Simulation summary

[DFT (r2SCAN)] Ge₂NRu₂Sr₂ [C2/m], (1 0 0) surface, half a layer of N termination above Sr: outward shift δz of outer N atoms with respect to mid-slab = -0.52 Å
[DFT (r2SCAN)] Ca₂O₈Se₃ [P1̄], (0 1 0) surface, O termination above O, Se and Se: outward shift δz of outer O atoms with respect to mid-slab = -1.17 Å
[DFT (r2SCAN)] Ba₃LaPt₂O₉ (barium lanthanum platinum oxide) [C2/c], (0 0 1) surface, half a layer of BaO termination above O: outward shift δz of outer Ba atoms with respect to mid-slab = 0.12 Å, outward shift δz of outer O atoms with respect to mid-slab = 0.19 Å
[r²SCAN+U] monoclinic MnMoO₆Sr₂, (1 0 1̄) surface, O termination above O and O: outward shift δz of outer O atoms with respect to mid-slab = -0.15 Å